Calculated properties

O2Zr (space group P42/nmc) (tetragonal polymorph, stretched along [110] under uniaxial stress) was studied in r2SCAN, where its bond distance r_Zr–O (bond with the largest elongation, ε_tensile = 0%) equals 2.399 angstrom, its bond distance r_Zr–O (bond with the largest elongation, ε_tensile = 1%) equals 2.403 angstrom and its bond distance r_Zr–O (bond with the largest elongation, ε_tensile = 2.5%) equals 2.416 angstrom.